First-principles data

the dissociative attachment process e + AlH(NCO) → H⁻ + Al(NCO) in the gas phase was studied in r²SCAN-D4//ωB97X-D3(BJ) (remark: not checked against measurements), where its thermochemical threshold energy at 0 K equals 1.14 eV.
Within r²SCAN+rVV10, fluorinated monoclinic ZrO2(001) with 7.5 bridging fluorine atoms per nm², after adsorbing 1.9 HF molecules per nm² (1.07 nm² cell) is found to have a mean Bader charge before the modification (surface Zr bonded to 1 F of the added atoms) of 2.69 e, a mean Bader charge after the modification (surface Zr bonded to 1 F of the added atoms) of 2.79 e, a mean length of the intact back bonds to F, O before the modification (surface Zr bonded to 1 F of the added atoms) of 2.087 Å and a mean length of the intact back bonds to F, O after the modification (surface Zr bonded to 1 F of the added atoms) of 2.166 Å.
Au replacing Ga (Au_Ga) in gallium mononitride (net spin 1 μB at charge -1 and 0 μB at charge -2) was studied in DD-r²SCAN + one-dimensional multiphonon theory with HSE06 coupling (remark: depends on where the coupling is taken; such values missed their lab check badly, and real capture can be far faster), where its direct multiphonon capture cross-section at 300 K (electron capture at charge -1) equals 1.6e-18 cm².
Within r²SCAN+rVV10, one Xe atom in organosilicate glass (SiCOH) with one methyl group to three Si (modelled as Si30C10O55H30) (at one cell's bottleneck, centred 2.05 Å from the nearest atom of the undisturbed glass, closest contact Xe to H 2.82 Å) (remark: not checked against measurements; the glass is a bond-switching model) is found to have a barrier to permeation (highest point of the easiest path through the glass, relative to the free gas) of 0.78 eV, a barrier to diffusion (highest point of the easiest path through the glass, relative to the lowest site) of 1.01 eV and a zero-point correction to the barrier to permeation of 0.01 eV.
gaseous Ru(allyl)Cl(CO)3 (name: (allyl)tricarbonylchlororuthenium) was studied in ωB97M-V//ωB97X-D3(BJ), where its Cl 3p share of the orbital emptied by vertical ionization equals 53 %, its Ru 4d share of the orbital emptied by vertical ionization equals 21 %, its C 2p share of the orbital emptied by vertical ionization equals 19 % and its root-mean-square radius of the orbital emptied by vertical ionization equals 1.9 Å.
Within HSE06 (partly with r²SCAN force constants) + T-matrix and Boltzmann transport, W replacing Hf (W_Hf) in monoclinic hafnium(IV) oxide (charge +2, no free-carrier scattering, averaged over directions) (remark: the same calculation in r2SCAN missed its lab check on dopants that give free carriers; the defect's scattering is probably a little low; the change in the bonds probably reaches beyond the atoms calculated; the host's anharmonic force constants fit less well than usual) is found to have a threshold defect concentration (lowering the lattice thermal conductivity at 300 K by 10%) of 1.3e+20 cm⁻³.
An ordered monolayer of the amine C18H39N (R-NH2 → RNH2*, R = octadecyl) on Cu(111) (clean surface) (4.55 molecules per nm², 1 per cell) was studied in BEEF-vdW on rev-vdW-DF2 geometries (remark: this kind of calculation missed its lab check; such changes were mostly too negative), where its change in work function on coating equals -2.73 eV.
Within r²SCAN+rVV10, a full inhibitor layer of hexanethiol (bound by HexSH → C6H13S* + H*, opening a bond of the surface) on amorphous Si3N4 with 4.3×10¹⁴ cm⁻² NH2 and 4.3×10¹⁴ cm⁻² NH (1.16 nm² cell, 2.6 molecules per nm²) (remark: one patch of a glass that a learned potential made; sensitive to the site; the slab has a lower form; this layer may not form) is found to have a mean length of the S-Si bonds to the surface of 2.17 Å, a mean Bader charge of a molecule's largest adsorbed fragment of -0.73 e and a change in the cell's dipole moment from the uninhibited surface (positive if its positive end points outward) of 0.07 e Å.
AlB2-type BaGa2 (r2SCAN structure) was studied in r²SCAN + Boltzmann transport with a constant relaxation time (remark: this method missed its lab check on Hall coefficients for a constant mean free path; the mean Hall coefficient's sign depends on the scattering that is assumed; so anisotropic that a polycrystal's value can lie far from the mean), where its ordinary weak-field Hall coefficient at 295 K (negative if electron-like) (field along a) equals -11.4 ×10⁻¹⁰ m³/C, its ordinary weak-field Hall coefficient at 295 K (negative if electron-like) (field along c) equals 36.8 ×10⁻¹⁰ m³/C and its ordinary weak-field Hall coefficient at 295 K (negative if electron-like) (averaged over directions) equals 4.68 ×10⁻¹⁰ m³/C.
An O atom (bonded to 1 In, 1 Ga and 1 Zn; to 2 In, 1 Ga and 1 Zn without the defect; 3.00 Å from the defect) at an O vacancy (charge +2; the missing O was bonded to 3 In and 1 Ga; nearest metals In at 2.2 Å, Ga at 2.2 Å, In at 2.4 Å, In at 2.9 Å and Zn at 3.5 Å) in InGaZnO4 in the amorphous phase was studied in DFT-r2SCAN (remark: such values missed their lab check; a learned potential made the glass), where its quadrupole coupling C_Q of ¹⁷O equals 5.08 MHz and its field-gradient asymmetry η equals 0.30.
Within PBEsol ΔSCF on r²SCAN+rVV10 geometries, a Pt atom (in C8H13Pt; bonded to 4 C, and to 3 Ir of the surface) of the adsorbed product of the step Pt(MeCp)Me3 → Pt(MeCp)Me2* + Me* on adsorbate-free Ir (111) facet (coverage 0.98 per nm²) (remark: its lab check passed, but had no case like this; its calibration, in a metal, may not carry over; the product may have lower forms; less sure for a transition metal in a compound) is found to have a core-level Pt 4f7/2 binding energy (from the Fermi level, calibrated to one measured line) of 71.91 eV.
Within DFT-r2SCAN, β-phase Ga2O3 (C2/m) at a doping level of 1.6×10²¹ cm⁻³ (Br substituting for 2.78% of the O atoms) (periodic array of neutral dopants, site beside 3 Ga (1 of them tetrahedral), at the undoped r2SCAN lattice, no spin-orbit coupling) (remark: not checked against measurements; forms that distort the whole host were lower) is found to have a shift of the valence band edge on doping (aligned at the host's cores) of 0.090 eV, a spectral weight kept by the valence band edge of 77 %, a share of the valence band edge on Br of 12 %, a shift of the conduction band edge on doping (aligned at the host's cores) of -0.007 eV, a spectral weight kept by the conduction band edge of 96 % and a share of the conduction band edge on Br of 1.2 %.
The mean line of the regular Al atoms inside the amorphous Al2O3 in a stack of Al2O3/SiO2 on Si(001) was studied in r²SCAN ΔSCF on HSE06 geometries (remark: one small model of the interface), where its core-level Al 2p binding energy (from the valence band maximum of Si, calibrated to one measured line) equals 75.52 eV.
Within HSE06 ΔSCF on r²SCAN geometries, a Ga atom (neighbours O at 1.81, 1.84, 1.86 and 1.86 Å; nearest metal Zn at 2.89 Å) in amorphous In-Ga-Zn oxide (In:Ga:Zn = 1:3:6) (defect-free, quenched sample 1) (remark: not checked against measurements; a learned potential made the glass) is found to have a core-level Ga 2p binding-energy shift (relative to its element's mean in the defect-free film) of -0.37 eV.
Within DFT-PBEsol, polar orthorhombic HfO2 with Ce substituting for 6.25% of the cations ((111) film at -2% biaxial strain, one quasi-random Hf30Ce2O64 cell, single domain, axis 1 the long one and 3 along the polarization as counted from fluorite) (remark: not checked against measurements) is found to have an elastic constant C44 of 90 GPa, an elastic constant C55 of 94 GPa and an elastic constant C66 of 133 GPa.
Within r²SCAN+rVV10, single-layer SnS with the SnS structure (at +4% strain along the zigzag axis with the other axis held, uniform polarization reversal at fixed lattice, s is the path length over all atoms) (remark: not checked against measurements) is found to have an energy relative to the start at s = 0.12 Å of 15.3 meV per 4-atom cell, an energy relative to the start at s = 0.23 Å of 44.6 meV per 4-atom cell, an energy relative to the start at s = 0.37 Å of 73.6 meV per 4-atom cell, an energy relative to the start at s = 0.48 Å of 82.8 meV per 4-atom cell and an energy relative to the start at s = 0.62 Å of 82.7 meV per 4-atom cell.
Within HSE06 on r²SCAN+rVV10 geometries, the 4-cation-layer rutile (P42/mnm) TiO2(101) slab in vacuum (bare) (remark: not checked against measurements; these methods wrongly put other TiO2 phases below rutile) is found to have an energy relative to the bulk rutile (P42/mnm) phase of 424.8 meV per cation.
Within detailed balance with unit sticking on optB88-vdW//rev-vdW-DF2, adsorbed SiHBr3 on Mo(110) (remark: the same calculation in rev-vdW-DF2 missed its lab check on binding energies; some starts fell apart, so it may be short-lived) is found to have a log10 of the desorption rate constant in s⁻¹ (200 °C) of 5.8, a log10 of the desorption rate constant in s⁻¹ (300 °C) of 7.6 and a log10 of the desorption rate constant in s⁻¹ (400 °C) of 8.8.
Within a collision-limit estimate on ωB97M(2)//PBE0-D3(BJ) with Lindemann falloff, the gas-phase reaction Al(CH3CH(CH3)O)(C2H5)2 → Al(CH3CH(CH3)O)(C2H5)(CH2) + CH3 (remark: not checked against measurements) is found to have a log10 of an upper bound on the rate constant in s⁻¹ (300 °C, in 100 Pa of N2) of -12.8.
adsorbed CHCHCCH on Ru(10-11) was studied in rev-vdW-DF2 (remark: this method missed its lab check), where its formation energy (against CH4(g) and H2(g)) equals 2.92 eV.
A surface Ge atom (bonded to 3 Ge, and to C of the adsorbate; 0.5 Å below the adsorbate-free surface's top heavy atom) beside intact adsorbed acetylacetone (enol) on bare Ge(100) p(2×2) surface with tilted dimers (coverage 0.78 per nm²) was studied in PBEsol ΔSCF on r²SCAN+rVV10 geometries (remark: a 3p hole stands in for the 3d one), where its core-level Ge 3d5/2 binding energy (from the vacuum level of the adsorbate-free surface, calibrated to one measured line) equals 33.76 eV and its core-level Ge 3d5/2 binding-energy shift (relative to the substrate's own line) equals -0.06 eV.
Within scalar-relativistic r²SCAN, a single gas-phase pair of neutral Li and Cl atoms (lowest electronic state found) is found to have an energy of the next electron configuration found above the lowest (0.05 Å apart) of 0.63 eV, an energy of the next electron configuration found above the lowest (0.07 Å apart) of 0.38 eV, an energy of the next electron configuration found above the lowest (0.1 Å apart) of 0.39 eV, an energy of the next electron configuration found above the lowest (0.125 Å apart) of 0.87 eV and an energy of the next electron configuration found above the lowest (0.2 Å apart) of 1 eV.
interstitial H near the interface of Hf0.5Zr0.5O2/SiO2 on Si(001) (1.4 Å into the amorphous Hf0.5Zr0.5O2 from interface 3, the second interface of SiO2 with Hf0.5Zr0.5O2, bonded to 1 O at charge +1, bonded to 2 Hf + 1 Zr at charge -1) was studied in DFT-r2SCAN (remark: one site in one model; includes a wider rearrangement of the stack; its depth differs with its charge; the same calculation in HSE06 missed its lab check), where its transition level above valence band of Si (+1/-1) equals 0.26 eV.
Ar bound to the Sc vacancy in cubic scandium trialuminide [Pm-3m, cubic] (Ar next to 12 Al) was studied in DFT-r2SCAN, where its shortest Ar-Al distance equals 2.92 Å and its distance of Ar from the nearest ideal Sc site (a vacated one) equals 0.00 Å.
The reaction Ge2H6 → GeH2(GeH3)* + H* on Cl-terminated Si0.5Ge0.5(100)-(2×1) (one Cl per dimer atom) (1.22 nm² cell) was studied in rev-vdW-DF2//r²SCAN+rVV10 (remark: r2SCAN+rVV10 missed its lab check on barriers; one random arrangement of the alloy), where its transition-state energy (relative to the separated reactants) equals 1.28 eV.
Within ωB97M-V//ωB97X-D3(BJ), the gas-phase dissociation TiH(NHMe)3⁺ (rearranged) → TiH(NHMe)2 + NHMe⁺ (rearranged) (remark: not checked against measurements) is found to have a dissociation energy at 0 K of 3.25 eV.
Within r²SCAN+rVV10, a free-standing (01-11) film of 6 cation layers cut from hexagonal (P-3m1) La2O3 (indexed on a 3.9 × 3.9 × 6.1 Å cell, 2×1 cell, with 3 H2O taken up on each face per 55 Å² cell) (remark: not checked against measurements) is found to have a spacing between cation layers 1 and 2 (counted from the surface, mean of both faces) of 3.012 Å, a spacing between cation layers 2 and 3 (counted from the surface, mean of both faces) of 3.019 Å and a spacing between cation layers 3 and 4 (counted from the surface, mean of both faces) of 2.952 Å.
gaseous ScCl3(OMe2) (name: trichloro(dimethyl ether)scandium) was studied in binary-encounter-Bethe (BEB) theory on Hartree-Fock orbitals with an ωB97M-V threshold (remark: not checked against measurements; Hartree-Fock's electronic state may differ from DFT's), where its peak total electron-impact ionization cross section equals 18.9 Å² and its electron energy at the peak of the ionization cross section equals 75 eV.
The complex formed by a H interstitial defect and a H interstitial defect (H_i–H_i) in tetragonal hafnium(IV) silicate [I41/amd, tetragonal] (charge 0) was studied in DFT-r2SCAN (remark: such values missed their lab check), where its initial-state O 1s binding-energy shift from the perfect crystal (mean over 2 atoms 2.1 Å from the defect's centre) equals -0.34 eV, its initial-state O 1s binding-energy shift from the perfect crystal (mean over 2 atoms 2.2 Å from the defect's centre) equals -0.01 eV, its initial-state O 1s binding-energy shift from the perfect crystal (mean over 2 atoms 2.4 Å from the defect's centre) equals 0.18 eV, its initial-state Si 2p binding-energy shift from the perfect crystal (one atom 2.5 Å from the defect's centre) equals 0.05 eV, its initial-state Si 2p binding-energy shift from the perfect crystal (mean over 2 atoms 2.8 Å from the defect's centre) equals -0.09 eV and its initial-state O 1s binding-energy shift from the perfect crystal (one atom 3.0 Å from the defect's centre) equals 0.01 eV.
Within HISS, an interstitial H2 molecule in amorphous In-Ga-Zn oxide (In:Ga:Zn = 1:3:2) (remark: a learned potential made the glass; not checked against measurements) is found to have a standard deviation over sites beside voids of the lowest single-hop barrier (charge 0, from H2 to one H on metal and a hydroxyl) of 0.21 eV and a standard deviation over sites beside voids of the lowest single-hop barrier (charge 0, H2 moves to another place) of 0.30 eV.
P63mc GaN containing 2.7×10²¹ cm⁻³ of Mg_Ga substitutional defects (6.25% of Ga sites) (periodic array of neutral dopants, at the undoped r2SCAN lattice, no spin-orbit coupling) was studied in DFT-r2SCAN (remark: not checked against measurements), where its share of the conduction band edge on Mg equals 0.4 % and its spin splitting of the conduction band edge (minority minus majority) equals 0.016 eV.
Within r²SCAN+rVV10, a single argon atom on a pristine suspended graphene membrane (remark: r2SCAN+rVV10 missed its lab check on the few such cases measured; bonds of the sheet break open) is found to have an energy relative to the free gas (at the transition state for passing through) of 18.95 eV and a barrier to pass through the sheet from its physisorption well of 19.05 eV.